First-principles data

crystal	symmetry	case	method	remark	result
Hf4AlN3	P63/mmc	+1.5% biaxial strain in the (0001) plane, other dimensions held	PBE	-	density of states within about 0.4 eV of the Fermi level 0.251 states/eV per atom; energy relative to the unstrained cell 8.542 meV/atom; mean in-plane stress, positive in tension 6.672 GPa
Co8GeSi7	Pm	-	PBE	doubtful	density of states within about 0.4 eV of the Fermi level 0.506 states/eV per atom
N$_{2}$NbTa	P3m1, no. 156	ε_[11$\bar{2}$0] = -2%, uniaxial	PBEsol	-	density of states within about 0.4 eV of the Fermi level 0.182 states/eV per atom; energy relative to the unstrained cell 7.482 meV/atom; uniaxial stress, positive in tension -11.30 GPa
CGe$_{5}$Si$_{4}$Sn$_{2}$	Cm, no. 8	under 2 GPa	r2SCAN	-	density of states within about 0.4 eV of the Fermi level 0.099 states/eV per atom